First-principles data

Task: estimate the HSE06 hybrid DFT result for cubic ordered Mo$_{0.25}$W$_{0.75}$O$_{2}$ (Pm$\bar{3}$m, cubic).
Answer: transverse speed of sound in a polycrystal 4.212 km/s and elastic Debye temperature 648.6 K

Task: estimate the rVV10 result for rhombohedral ScHBrI (R3m, rhombohedral).
Answer: hole mass (harmonic mean over directions) 0.857 m_e, shear modulus (Hill average) 17.09 GPa, Young's modulus (Hill average) 43.74 GPa, elastic constant C11 96.92 GPa and elastic constant C12 30.95 GPa

Task: estimate the r2SCAN meta-GGA result for rhombohedral RbGeP (R3m, rhombohedral).
Answer: hole mass (harmonic mean over directions) 0.331 m_e

Task: estimate the HSE06 hybrid DFT result for trigonal Ta$_{3}$V$_{2}$CN$_{4}$ (P3m1, trigonal).
Answer: calculated band gap 0.00 eV

Q: What does SevenNet-l3i5 (machine-learned potential) give for monoclinic RhCuTe$_{4}$ (P2/m, monoclinic) (+1.6% uniaxial strain along [100]) (remark: without LO-TO splitting)?
A: The highest zone-center phonon is 187 cm⁻¹.

Task: estimate the HISS result for FeAu3 (I4/mmm).
Answer: calculated band gap 0.00 eV

Q: What does PET-OMat-S (machine-learned potential) give for tetragonal ordered LiMg$_{0.5}$Zn$_{0.5}$As (P$\bar{4}$m2, tetragonal)?
A: The shear modulus (Hill average) is 40.31 GPa, the Young's modulus (Hill average) is 95.93 GPa, the elastic constant C11 is 107.0 GPa, the elastic constant C12 is 22.79 GPa, the elastic constant C13 is 25.95 GPa and the elastic constant C33 is 100.6 GPa.

Task: estimate the HSE06 hybrid DFT result for PbCd3TeSSe2 (Cm) (on the lattice of PbZn3TeSSe2) (remark: doubtful: a control may not isolate what it is meant to, or may not be quite as described).
Answer: calculated band gap 2.02 eV

Q: What does GAM give for monoclinic SiTe$_{2}$F$_{5}$ (C2/m, monoclinic)?
A: The density of states within about 0.2 eV of the Fermi level is 0.218 states/eV per atom.

Task: estimate the PET-OMAD-S (machine-learned potential) result for orthorhombic BaYAgSe$_{3}$ (Cmcm, orthorhombic).
Answer: lowest optical phonon at the zone centre (negative if imaginary) 42.09 cm⁻¹

Task: estimate the r2SCAN meta-GGA result for tetragonal ordered ZnS$_{0.2}$Te$_{0.8}$ (I$\bar{4}$m2, tetragonal).
Answer: volume 26.6 Å³ per atom

Q: What does GGA-PBEsol give for Al2Ga3N5 (Imm2)?
A: The shear modulus (Hill average) is 110.9 GPa, the Young's modulus (Hill average) is 279.3 GPa, the Poisson's ratio (Hill average) is 0.260, the Vickers hardness (empirical estimate) is 16.74 GPa and the longitudinal speed of sound in a polycrystal is 8.242 km/s.

Q: What does DFT-LDA give for ScPdIn2 (P4/mmm) (remark: doubtful)?
A: The density of states within about 0.2 eV of the Fermi level is 0.733 states/eV per atom.

Q: What does GGA-PBEsol give for orthorhombic RbCsGaF$_{5}$ (Pmmm, orthorhombic)?
A: The static dielectric constant is 6.5.

Task: estimate the PBEsol+DMFT result for rhombohedral Zr$_{2}$VFe$_{3}$ (R$\bar{3}$m, rhombohedral) (at 8 GPa).
Answer: calculated band gap 0.00 eV

Q: What does PET-OMat-S (machine-learned potential) give for trigonal Mg$_{3}$Cu$_{3}$S$_{4}$Te$_{2}$ (P3m1, trigonal) (remark: without LO-TO splitting)?
A: The highest zone-center phonon is 386 cm⁻¹.